DFT results

formula  space group  system  method  remark  mean electron mass [m_e]
hexagonal calcium lithium phosphide (CaLiP)  P63/mmc, no. 194  -  LDA  -  0.49
triclinic Ag2 Al1 Ga1 Se6 Zn2  P1, no. 1  uniaxial strain ∥ [010]: -3%  HSE06  -  0.14
rhombohedral silver zirconium fluoride (Ag3ZrF7)  R3m, no. 160  -  PBEsol  -  0.64
rhombohedral C1 O2  R-3c, no. 167  at 1 GPa  LDA  -  0.73
orthorhombic scandium lithium silver sulfide (Sc2LiAgS4)  Ima2, no. 46  -  MS2  -  0.72
rhombohedral Be1 Mg3 S2 Se2  R3m, no. 160  -  r2SCAN  -  0.27
orthorhombic Br1 Cl1 F1 H3 Si1  Pnma, no. 62  -  HSE06+D3(BJ)  -  3.04
NbI5  P-1  -  r2SCAN+D3(BJ)  -  1.59
Sn2TeO5  P-421c  -  LDA  -  2.95
monoclinic C10H6O6  C2/c, no. 15  at 4.5 GPa  SOGGA11  -  2.64
Mg2CuAlTe4  I-42m  -  PBEsol  -  0.14
monoclinic Mg6 Se1 Te5  C2/m, no. 12  [001]–[010] shear strain: +3.6%  r2SCAN-L  -  0.25
monoclinic Ba2 Cs2 S1 Te2  C2/m, no. 12  -  PBEsol  -  0.26
YAlO3 perovskite  -  under biaxial strain of +2% in the (100) plane  LAK  -  1.80
trigonal Se2 Si1  P-3m1, no. 164  under biaxial strain of +0.75% in the (0001) plane  LDA (VWN)  -  0.31
zinc-blende BeSe  F-43m, no. 216  -3% equibiaxial strain in (111), other strain components zero  HSE06  -  0.32
orthorhombic vanadium molybdenum oxide (V2MoO8)  Cmm2, no. 35  -  HSE06  -  0.94
cubic manganese titanium fluoride (MnTiF6)  Fm-3m, no. 225  under biaxial strain of -0.5% in the (111) plane  r2SCAN  doubtful  3.44
cubic Cu3 O12 Si4 Sr1  Im-3, no. 204  -  PBEsol  doubtful  6.53
hexagonal Se1 Te2  P63mc, no. 186  uniaxial strain ∥ [0001]: +3%  r2SCAN+rVV10  -  0.13
orthorhombic Ge1 O8 Sn3  Pmmm, no. 47  -  r2SCAN  -  0.21
Br3F  Cmc21  -  HSE06+D3  doubtful  0.94
monoclinic zirconium molybdenum tungsten oxide (ZrMoWO8)  Cm, no. 8  at 12 GPa  revTPSS  -  2.44
rhombohedral lead mercury zinc telluride (PbHg2ZnTe4)  R3m, no. 160  -  r2SCAN  -  0.11